Simulation summary

MoCl5 adsorbed on a full inhibitor layer of butanoic acid (bound by nPrCOOH + OH* → C4H7O2* + H2O; 4.5 per nm²), less one molecule per cell, on amorphous Al$_2$O$_3$ with 7.2 OH/nm² (surface cell area 1.11 nm²) was studied in optB88-vdW//r2SCAN+rVV10 (remark: not checked against measurements; one patch of a glass that a learned potential made; the reference layer relaxed to a lower form; the slab has a lower form), where its molecular ΔE$_{ads}$ (negative for binding) equals -1.56 eV.
Within rev-vdW-DF2//r2SCAN+rVV10, bis(tert-butylimido)bis(dimethylamido)molybdenum adsorbed on bare Ru(0001) (1.57 nm² cell) (remark: this method missed its lab check on desorption) is found to have a molecular ΔE$_{ads}$ (negative for binding) of -3.38 eV.
Within rev-vdW-DF2//r2SCAN+rVV10, RuO4 adsorbed on a full inhibitor layer of (dimethylamino)dimethyl(octyl)silane (bound by SiMe2(nOct)(NMe2) + H* → SiC10H23* + C2H7N; 0.7 per nm²) on methylated amorphous SiO2 (a model of SiOCH), with 2.8 Si-CH3 and 1.4 OH per nm² (1.45 nm² cell) (remark: not checked against measurements; one patch of a glass that a learned potential made; the slab may have a lower form) is found to have a molecular ΔE$_{ads}$ (negative for binding) of -0.34 eV.
Within rev-vdW-DF2//r2SCAN+rVV10, bis(cyclopentadienyl)dihydridomolybdenum adsorbed on a full inhibitor layer of (dimethylamino)trimethylsilane (bound by SiMe3(NMe2) → SiC5H14N* + ½ H2; 2.0 per nm²), less one molecule per cell, on bare Mo(110) (1.54 nm² cell) (remark: not checked against measurements) is found to have a molecular ΔE$_{ads}$ (negative for binding) of -2.43 eV.
Within rev-vdW-DF2//r2SCAN+rVV10, bis(ethylcyclopentadienyl)ruthenium adsorbed on a full inhibitor layer of bis(dimethylamino)dimethylsilane (bound by SiMe2(NMe2)2 + H* → SiC4H12N* + C2H7N; 1.4 per nm²), less one molecule per cell, on Cu2O(100) with 5.6 bridging OH per nm² (a model of copper's native oxide) (1.43 nm² cell) (remark: not checked against measurements) is found to have a molecular ΔE$_{ads}$ (negative for binding) of -1.05 eV.
Within rev-vdW-DF2//r2SCAN+rVV10, (cyclopentadienyl)tris(dimethylamido)hafnium adsorbed on a full inhibitor layer of benzenethiol (bound by PhSH → C6H5* + S* + ½ H2; 2.0 per nm²), less one molecule per cell, on bare tungsten(110) (surface cell area 1.48 nm²) (remark: not checked against measurements) is found to have a molecular ΔE$_{ads}$ (negative for binding) of -1.43 eV.
Within rev-vdW-DF2//r2SCAN+rVV10, RuO4 adsorbed on a full inhibitor layer of butylamine (bound by BuNH2 → C4H11N*; 1.7 per nm²) on amorphous Si$_3$N$_4$ surface with 4.3 NH$_2$ nm⁻² and 4.3 NH nm⁻² (surface cell area 1.16 nm²) (remark: not checked against measurements; one patch of a glass that a learned potential made; the adsorbed precursor is ionized, so this holds only at about one per cell; the slab has a lower form) is found to have a molecular ΔE$_{ads}$ (negative for binding) of -1.10 eV.
Within RPBE//r2SCAN+rVV10, aniline adsorbed on bare Ir(111) (1.02 nm² cell) (remark: not checked against measurements) is found to have a molecular ΔE$_{ads}$ (negative for binding) of -0.28 eV.
Tetrakis(dimethylamido)hafnium adsorbed on a full inhibitor layer of benzenethiol (bound by PhSH + OH* → C6H5S* + H2O; 4.2 per nm²), less one molecule per cell, on amorphous HfO$_2$ with 6.7 OH/nm² (surface cell area 1.19 nm²) was studied in r2SCAN+rVV10 (remark: not checked against measurements; one patch of a glass that a learned potential made), where its molecular ΔE$_{ads}$ (negative for binding) equals -0.89 eV.
Within optB88-vdW//r2SCAN+rVV10, imidazole adsorbed on clean TiN(100) surface (surface cell area 1.16 nm²) (remark: not checked against measurements; its electronic state is in doubt) is found to have a molecular ΔE$_{ads}$ (negative for binding) of -1.11 eV.
Within RPBE//r2SCAN+rVV10, HCOOH adsorbed on bare copper(111) (surface cell area 0.88 nm²) (remark: not checked against measurements) is found to have a molecular ΔE$_{ads}$ (negative for binding) of 0.14 eV.
Within HSE06-D3(BJ)//r2SCAN+rVV10, H2O adsorbed on a full inhibitor layer of aniline (bound by aniline + OH* → C6H6N* + H2O; 2.7 per nm²) on amorphous TiO$_2$ with 4.1 OH/nm² (surface cell area 1.46 nm²) (remark: r2SCAN+rVV10 missed its lab check on layers' densities and losses; one patch of a glass that a learned potential made) is found to have a molecular ΔE$_{ads}$ (negative for binding) of -0.62 eV.
Tricarbonyl(trimethylenemethane)ruthenium adsorbed on clean (010) surface of orthorhombic NiSi (Pnma, b < a and b < c) (surface cell area 1.13 nm²) was studied in RPBE//r2SCAN+rVV10 (remark: not checked against measurements; a lower, reacted state exists; the adsorbed molecule has a nearly broken bond; the slab has a lower form), where its molecular ΔE$_{ads}$ (negative for binding) equals 0.27 eV.
Within optB88-vdW//r2SCAN+rVV10, HfCl4 adsorbed on a full inhibitor layer of acetylacetone (enol) (bound by Hacac + OH* → C5H7O2* + H2O; 2.5 per nm²), less one molecule per cell, on disordered RuO$_2$ layer on Ru(0001), with 3.8 OH per nm² (a model of ruthenium's native oxide) (surface cell area 1.57 nm²) (remark: not checked against measurements; its electronic state is in doubt; one patch of a glass that a learned potential made) is found to have a molecular ΔE$_{ads}$ (negative for binding) of -1.95 eV.